1. TiF3 (space group C2/c): r2SCAN+U ΔE$_f$ -3.68 eV atom⁻¹; vs observed: TiF3 (R-3c): formation enthalpy = -343.1 kcal/mol (298 K)